Simulation summary

When a 2D sheet of orthorhombic NbNiTe5 in Cmcm, orthorhombic (2L) is calculated with HSEsol, the calculated VBM–CBM gap is 0.0 eV.
When the (11-20) rhombohedral Ag4Cu3Al surface in R3m, rhombohedral (5.6 Å slab) is calculated with PBEsol, the calculated VBM–CBM gap is 0.0 eV.
When Li4SrBi2 in R-3m is calculated with HSE06, the calculated VBM–CBM gap is 1.0 eV.
We ran HSE06 on the (010) orthorhombic Ir5Pt surface in Cmmm, orthorhombic (17.3 Å slab) and found that its calculated VBM–CBM gap is 0.0 eV.
When the (110) surface of NbMo3 in Fm-3m (4.5 Å film) is calculated with HSE12s, the calculated VBM–CBM gap is 0.0 eV.
We ran HSE12 on a (101) surface slab of TiHg (~14 Å thick, outermost Hg replaced by Pd) and found that its calculated VBM–CBM gap is 0.0 eV.
When the (110) cubic HfRuSb surface in F-43m, cubic (13.2 Å slab) is calculated with HISS, the calculated VBM–CBM gap is 0.0 eV.
We ran PBEsol on Ta8Ga in Immm and found that its calculated VBM–CBM gap is 0.0 eV.
We ran PBEsol on the (10-10) surface of CaPd2NiGa4 in R-3m (4.8 Å film) and found that its calculated VBM–CBM gap is 0.0 eV.
We ran N12-SX on tetragonal BaGaAl in P4/nmm, tetragonal and found that its calculated VBM–CBM gap is 0.0 eV.
We ran HSE06 on CdO in P63/mmc and found that its calculated VBM–CBM gap is 1.1 eV. In experiments on CdO (Fm-3m), the optical gap is 2.5 eV (direct).
We ran HSE12+SOC on the (100) tetragonal niobium oxide arsenate surface in P4/n, tetragonal (9.9 Å slab) and found that its calculated VBM–CBM gap is 4.4 eV.
When the (11-20) rhombohedral Mn2AuC surface in R-3m, rhombohedral (5.8 Å slab) is calculated with PBEsol, the calculated VBM–CBM gap is 0.0 eV.
We ran LDA on monoclinic ordered Al0.75Ga0.25O in C2, monoclinic and found that its calculated VBM–CBM gap is 2.2 eV.
We ran PBEsol on trigonal RaCd2As2 in P-3m1, trigonal (remark: doubtful: the gap is so narrow that the bands may be crossed or inverted) and found that its calculated VBM–CBM gap is 0.0 eV.
We ran PBEsol on Sn2HgBi2 in P-1 and found that its calculated VBM–CBM gap is 0.0 eV.